crystal & symmetry & experimental value & functional & result \\
\hline
AgInBr$_4$ & #156 & - & PBE+D3(BJ) & mean atomic volume 27.3 Å³/atom \\
ZrMoCN & R3m & - & PET-OMAD-S (machine-learned potential) & VRH shear modulus G 145.0 GPa; VRH-averaged elastic modulus E 366.7 GPa; elastic stiffness constant C$_{11}$ 447.6 GPa; elastic stiffness constant C$_{12}$ 169.3 GPa; elastic stiffness constant C$_{13}$ 174.8 GPa; elastic stiffness constant C$_{33}$ 403.8 GPa \\
L10 NiPt & #123 & NiPt (disordered, Fm-3m): saturation moment per atom = 0.25 μB (disordered, vibrating sample magnetometer) & DFT-r2SCAN & magnetic moment per atom 0.64 Bohr magnetons per atom \\
Sr$_3$Ti$_2$SnO$_9$ & #123 & - & DFT-PBEsol & electron effective mass m* 0.60 m_e \\